First-principles data

We ran r2SCAN+rVV10 on the (101) surface of non-polar orthorhombic (Pbcn) Hf0.5Zr0.5O2 (with water at a chemical potential of -1.5 eV from a free molecule's energy at 0 K, lowest termination found) (remark: not checked against measurements) and found that its surface energy is 1.79 J/m² and its water coverage is 0 H2O per nm².
We ran r2SCAN+rVV10 on polar orthorhombic (Pca21) Hf0.5Zr0.5O2 with In on 6.25% of the cation sites and Ta on 6.25% of the cation sites (stress-free, one quasi-random Hf14Zr14In2Ta2O64 cell, uniform polarization reversal through the tetragonal structure) and found that its V‡ per cation site is 33.58 Å³ and its theoretical band gap (at the transition state) is 4.32 eV.
When a Ga atom (bonded to 5 O at 1.89 to 2.14 Å) in low-density amorphous InGaZnO4 (5.53 g/cm³) (melt-quench model no. 3, without defects) is calculated with LAK on r2SCAN geometries (remark: such values missed their lab check; a learned potential made the glass), the C_Q (e²qQ/h) of ⁷¹Ga is 11.7 MHz.
We ran r2SCAN+rVV10 on the clean m-HfO2(-111) surface with an adsorbed Mo_5 cluster (energetically preferred 3D or upright adsorption geometry) and found that its shortest Mo-Mo distance in the cluster is 2.25 Å, its nearest-neighbor distance to a surface O atom is 2.10 Å, its overall charge state of the cluster from Bader charge analysis is 0.86 e, its Hirshfeld-partitioned net spin moment on the supported cluster is 0.1 μB and its cluster adhesion energy referenced to the unrelaxed gas-phase cluster in its supported shape (positive means bound) is 7.74 eV.
When the reaction SbCl3(g) → SbCl2* + Cl* (dissociative adsorption; the two halves go to the two atoms of one dimer) at whichever two nearby dimer atoms give the lowest path (bare Si and bare Si) on bare Si(001)-2×1 surface (lateral cell area of 2.36 nm²) is calculated with r2SCAN+rVV10 (remark: not checked against measurements), the binding energy before reaction (negative if bound) is -0.83 eV and the reaction energy relative to the separated reactants is -3.16 eV.
We ran r²SCAN on a Ga atom (bonded to 4 O; 3.18 Å from the defect) at interstitial H (charge -1; as H on metal; nearest metals In at 1.9 Å, In at 2.0 Å, Ga at 2.8 Å, Ga at 3.2 Å and In at 3.4 Å) in amorphous In-Ga oxide (In:Ga = 3:1) (remark: not checked against measurements; a learned potential made the glass; usually not the lowest form at this charge; without the cell's charged background, about 0.2 eV higher per unit of positive charge; with the core hole its sign may differ) and found that its initial-state Ga 1s core-level binding energy shift relative to the Ga average in the defect-free film is 0.03 eV and its Ga 1s binding energy shift in the initial-state approximation, relative to the same atom without the defect is -0.04 eV.
We ran r2SCAN+rVV10//rev-vdW-DF2 on the surface reaction NH2* + O* → NH* + OH* on the Si-terminated (112) surface of tetragonal WSi2 (remark: the same calculation in rev-vdW-DF2 missed its lab check; the surface itself rearranges) and found that its energy barrier measured from the isolated adsorbed reactants is 1.28 eV.
We ran ωB97M-V/SMD//B3LYP-D4 on SiH(GeH3)F-H + HF2⁻ (aqueous Si-H cleavage, SiGe cluster model) (3 extra explicit H2O, [etchant] = 1 M, associative pathway) (remark: this method missed its lab check; the change with temperature is unreliable) and found that its activation free energy at 80 °C (largest rise from the reactants or any earlier minimum) is 66.7 kJ mol⁻¹ and its log10 of the pseudo-first-order Eyring rate constant per bond in s⁻¹ at 80 °C and 1 mol/L etchant is 3.0.
When monoclinic β-Ga2O3 (C2/m) with 1.67% of the Ga atoms replaced by Al (6.3×10²⁰ cm⁻³) (r2SCAN cell dimensions of the dopant-free crystal, periodic neutral dopants on 6-coordinate sites with O ligands, local point group m, spin-orbit effects excluded) is calculated with LAK on r2SCAN geometries (remark: not checked against measurements; another form is close in energy, and other methods may prefer it), the v_doped/v_undoped (conduction band velocity, supercell folding corrected, at the filling level for one electron per dopant) is 0.99, the spectral weight retained by the unfolded CB at the energy that one electron per dopant would fill it to is 100 %, the fraction of conduction-band weight on aluminum at the level one electron per dopant would fill to is 0.3 % and the percentage contribution of the replaced atom to the undoped conduction band, at the level it would fill to if each dopant gave one electron is 0.9 %.
When the gas-phase reaction Hf(NHtBu)(NMe2)3 → Hf(NMe2)3 + NHtBu is calculated with a collision-limit estimate on r2SCAN-D4//PBE0-D3(BJ) (remark: not checked against measurements), the log10 k∞ (s⁻¹), upper bound, 200 °C is -23.9, the log10 k∞ (s⁻¹), upper bound, 300 °C is -16.2 and the log10 k∞ (s⁻¹), upper bound, 400 °C is -10.8.
We ran RPBE//rev-vdW-DF2 on CH2 adsorbate on IrSi(011) with Si termination, indexed with axes b < a < c (remark: the same calculation in rev-vdW-DF2 missed its lab check) and found that its ΔE_form (ref. CH4(g) and H2(g)) is 1.16 eV.
We ran ωB97M-V/SMD//B3LYP-D4 on the reaction of Si(OH)3-NH2 (SiN cluster model) with liquid water to break the Si-N bond (no further explicit waters, etchant at 1 mol/L, associative path) (remark: this method missed its lab check; ωB97M-V's Si-N barriers are far below those from measured etch rates) and found that its activation free energy at 25 °C (largest rise from the reactants or any earlier minimum) is 90.2 kJ mol⁻¹ and its log10 of the per-bond transition state theory rate in s⁻¹ at 25 °C in pure H2O is -3.0.
When the reaction Ru(PhEt)(chd)* → Ru(cyclo[C(CHCH3)CHCHCHCHCH])(chd)* + H* on Ru(10-11) (PhEt: ethylbenzene, chd: 1,3-cyclohexadiene) is calculated with optB88-vdW//rev-vdW-DF2 (remark: this method puts whole depositions too far uphill), the ΔE of reaction with adsorbates at infinite separation is -3.29 eV.
When Gd-doped zinc-blende AlN (16.7% of cations replaced) (fully relaxed Al40Gd8N48 supercell, one special quasi-random structure) is calculated with HSE06 on r2SCAN+rVV10 geometries (remark: not checked against measurements; 4f levels left out), the VBM relative to wurtzite, aligned at the anions is -0.06 eV and the ΔCBM vs. wurtzite, anion alignment is -0.53 eV.
We ran r²SCAN on an O atom (bonded to 3 In and 1 Zn; 3.96 Å from the defect) at interstitial H (charge +1; as a hydroxyl; nearest metals Zn at 2.3 Å, Zn at 2.3 Å, In at 2.6 Å, Ga at 2.8 Å and In at 3.0 Å) in a-InGaZnO (In:Ga:Zn = 2:1:1) (remark: such values missed their lab check; a learned potential made the glass) and found that its ¹⁷O quadrupolar coupling constant C_Q is -2.94 MHz and its EFG asymmetry parameter η is 0.48.
We ran rev-vdW-DF2//r2SCAN+rVV10 on HCOOH/a-SiO2 (4.1 F nm⁻²) (molecular adsorption, coverage 0.69 nm⁻²) (remark: not checked against measurements; one small patch, and a learned potential made the glass; the surface is metastable, as it has a lower form) and found that its adsorption energy E_ads (negative = exothermic) is -0.35 eV.
When S at the Σ5 (001) twist grain boundary in bcc Mo (minimum-energy interstitial configuration, one solute per 0.99 nm²) is calculated with r²SCAN (remark: this method missed its lab check), the energy of the segregated solute minus that of the solute on a substitutional site in bulk Mo is -2.68 eV.
We ran transition-state theory on rev-vdW-DF2//r2SCAN+rVV10 on the reaction Mo(CO)6 → Mo(CO)5* + CO* at a full inhibitor layer of hexafluoroacetylacetone (enol) (bound by Hhfac → C5HO2F6* + ½ H2; 2.0 per nm²) on bare W(110) (1.48 nm² cell, gas at 10 Pa) (remark: not checked against measurements; from a constrained structure, not a true saddle; the inhibitors move aside, over an unknown barrier; the product can fall back, so it assumes a further step that takes 1 s; the top may be a constrained point on the way into the layer; with estimated vibrations) and found that its log10 of the site-normalized net reaction rate in s⁻¹ at 150 °C, with competing channels neglected is -7.1, its log10 of the site-normalized net reaction rate in s⁻¹ at 250 °C, with competing channels neglected is -8.7 and its log10 of the site-normalized net reaction rate in s⁻¹ at 350 °C, with competing channels neglected is -9.8.
We ran HSE06 on an O vacancy holding one H (charge 0; as H on metal; the missing O was bonded to 3 Ga; nearest metals Ga at 1.6 Å, Ga at 2.0 Å, Ga at 2.1 Å, Ga at 3.3 Å and Ga at 3.4 Å) in amorphous-phase Ga2O3 (remark: not checked against measurements; a learned potential made the glass) and found that its energy measured from the midpoint of the two neighbouring charge states' energies (never thermodynamically stable if positive) is 0.80 eV.
We ran LAK on r2SCAN geometries on a Ga atom (bonded to 4 O; 3.44 Å from the defect) at an O vacancy holding one H (charge +1; as H on metal; the missing O was bonded to 1 In and 2 Ga; nearest metals Ga at 1.8 Å, In at 2.2 Å, Ga at 2.3 Å, Ga at 3.4 Å and Ga at 3.7 Å) in amorphous indium-gallium oxide (1:5 In:Ga) (remark: such values missed their lab check; a learned potential made the glass) and found that its C_Q (e²qQ/h) of ⁷¹Ga is 15.9 MHz.
We ran rev-vdW-DF2 on CH3Cl* → CH3* + Cl* on the Si-terminated NbSi2(10-12) surface (remark: this method missed its lab check) and found that its forward activation barrier from the adsorbed reactant is 0.67 eV and its energy of the activated complex relative to the reactant in the gas phase is 0.25 eV.
We ran r2SCAN-D4//ωB97X-D3(BJ) on the gas-phase ion-pair formation e⁻ + AlH2(OEt) → AlH2⁻ + OEt⁺ (rearranged) + e⁻ (remark: not checked against measurements) and found that its thermochemical threshold at 0 K is 10.14 eV.
We ran ωB97M-V//ωB97X-D3(BJ) on the gas-phase dissociative ionization e⁻ + HfF2(NMe2) → HfF2 + NMe2⁺ + 2 e⁻ (remark: not checked against measurements; the spin-orbit correction may lower a closed shell slightly too much; a ground state's spin is unsure; the ion is taken intact, though it has a lower isomer) and found that its thermochemical threshold at 0 K is 12.62 eV.
When Vac_Al in Al3V (vanadium trialuminide) (I4/mmm, tetragonal) (Al 4d site, D0_22 structure) is calculated with RPBE + defect scattering theory (remark: not checked against measurements; only the initial slope, as a whole at.% may add far less; may not be converged with the cell's size), the direction-averaged residual resistivity per atomic percent in the dilute limit is 144 μΩ cm per at.%.
When Ir(111) under a methylated silica monolayer that faces it with 2 metal-bound oxygens and 2 hydroxyl groups per Si8O12 cell (low-k dielectric model) is calculated with r2SCAN+rVV10 (remark: not checked against measurements; an idealized interface), the energy gained as the hydroxylated monolayer bonds to the metal and releases H2 (positive if favorable) is 0.273 J/m².
We ran r²SCAN on C14 Os2Y (r2SCAN-relaxed structure) and found that its mean Fermi velocity vF is 3.51 ×10⁵ m/s.
We ran r2SCAN molecular dynamics on one impact of a neutral 25 eV H atom on bare Cu(111) (incident along the normal, aimed at a point 0.1 Å from the highest Cu atom, on a line that passes 0.10 Å from Cu at the top and 1.36 Å from Cu 2.1 Å below the top, slab at 0 K, depths below the host's highest atom, negative above it) (remark: the pseudopotentials make the closest collision's repulsion too high; one trajectory, not a mean; leaves out the loss to the electrons, which may be larger) and found that its kinetic energy (KE) of the bombarding particle after 5.3 fs is 25.51 eV and its kinetic energy (KE) of the bombarding particle after 6.2 fs is 24.45 eV.
When a shorted capacitor of polar (Pca21) Hf0.5Zr0.5O2 (001) between W(110) electrodes (8 cation planes thick, ordered alloy, bcc W strained to fit the film, abrupt single-domain model, polarization counted from cubic fluorite, with W in place of all the outermost cations and 1 O added for each outermost cation at its top interface, polarized away from the top interface, planes counted from the interface that the polarization points away from) is calculated with r2SCAN+rVV10 (remark: not checked against measurements; the film became distorted at an interface), the mean Bader charge per cation in cation plane 1 is 2.44 e, the mean Bader charge per cation in cation plane 2 is 2.68 e, the mean Bader charge per cation in cation plane 3 is 2.67 e, the mean Bader charge per cation in cation plane 4 is 2.67 e, the mean Bader charge per cation in cation plane 5 is 2.67 e and the mean Bader charge per cation in cation plane 6 is 2.67 e.
We ran HSE06 on Cu_i in cubic yttrium(III) oxide (remark: a lower state may be missing; the carriers may be the host's own; a charge may not be stable; a further charge may be stable; this method missed its lab check) and found that its highest stable charge state is 3 e.
We ran r²SCAN on interstitial H at the interface between SiO2 and Si0.75Ge0.25(001) strained to the Si lattice (Si0.75Ge0.25, 0.9 Å from interface 2, bonding to Si: 2 at charge +1, 1 at charge -1) (remark: one site in one model; a metastable level in HSE06; the same calculation in HSE06 missed its lab check) and found that its energy of the +1/0 transition level relative to the valence-band edge of Si0.75Ge0.25 is 0.47 eV and its energy of the 0/-1 transition level relative to the valence-band edge of Si0.75Ge0.25 is 0.24 eV.
When the aqueous cleavage of the Si-N bond of Si(OPO(OH)2)(OH)2-NHSiH3 (a cluster model of nitride in phosphoric acid) by OH⁻ (3 additional explicit H₂O, etchant at 1 mol L⁻¹, alternative pathway (associative) rather than the lowest found) is calculated with LC-ωPBE-D3(BJ)/SMD//B3LYP-D4 (remark: this method missed its lab check; ωB97M-V's Si-N barriers are far below those from measured etch rates), the activation free energy at 25 °C (largest rise from the reactants or any earlier minimum) is 56.3 kJ mol⁻¹.
We ran r2SCAN on r2SCAN+rVV10 geometries on one Ne atom in vitreous Nb2O5 (at one cell's limiting aperture, a ring window of 7 Nb and 7 O atoms, centered 1.89 Å from the closest atom of the undeformed glass, nearest contact Ne–O 2.26 Å) (remark: not checked against measurements; a learned potential made the glass) and found that its energy barrier for permeation from the gas phase to the highest saddle point on the most favourable path through the glass is 1.35 eV and its percolation barrier for diffusion through the glass, measured from the deepest site is 1.38 eV.